Calculated properties

Formula  Space group  Theory  Result
Li2PdAu  Fm-3m  DFT-PBE  softest optical mode frequency at q = 0 (negative if unstable) 104.3 cm^-1
LuAlN2  I41/amd  DFT-PBE  softest optical mode frequency at q = 0 (negative if unstable) -245.1 cm^-1; orientationally averaged electronic relative permittivity εr,∞ 7.354
PdPtGe2  Pmn2_1, #31  MACE-MPA-0 (machine-learned potential)  softest optical mode frequency at q = 0 (negative if unstable) 56.17 cm^-1
Cs2PtC2  P-3m1, #164  DFT-PBE  softest optical mode frequency at q = 0 (negative if unstable) 25.11 cm^-1